Computed values

Cs2WO2S2 [C2/c, no. 15], -2.25% biaxial strain in the (001) plane / DFT-r2SCAN / lowest ω_opt(Γ) (< 0 if imaginary) 23.85 1/cm / average high-frequency dielectric constant 3.173 / directionally averaged long-wavelength refractive index 1.781
Au-Mg-Bi compound AuMgBi [F-43m, no. 216], at 3 GPa / HSE03 / lowest ω_opt(Γ) (< 0 if imaginary) 113.7 1/cm